Simulation summary

With PBE, we obtain for rhombohedral ordered VGe0.5Sn0.5 (R3m) a volume of 20 Å³ per atom. With r²SCAN+rVV10, we obtain for chalcopyrite CuInSe2 (I-42d) (remark: doubtful: the gap is so narrow that the bands may be crossed or inverted) a calculated smallest direct gap of 0.037 eV. Measurements on it find a band gap of 1.05 eV (chalcopyrite, p-type). With LDA, we obtain for monoclinic Sc2AlN3 (C2/m) a hole mass (harmonic mean over directions) of 0.402 m_e. Calculations on trigonal GaAlBP3 (P3m1) with LDA yield a hole mass (harmonic mean over directions) of 0.321 m_e. Calculations on monoclinic bismuth monobromide (C2/m) (keeping the BiI lattice) with PBEsol+D3(BJ) yield a calculated smallest direct gap of 0.534 eV. With r2SCAN, we obtain for tetragonal LaAuCoGe2 (I-4m2) a net moment of 0.3 μB per atom. Calculations on orthorhombic TaCoCuAl (Pmm2) with optB86b-vdW yield a density of states within about 0.2 eV of the Fermi level of 0.669 states/eV per atom and a mean Fermi velocity of 3.301 10⁵ m/s. With PBEsol, we obtain for tetragonal ordered AlAs0.5Sb0.5 (P-4m2) an elastic constant C13 of 46.63 GPa, an elastic constant C33 of 92.38 GPa and an elastic constant C44 of 42.46 GPa.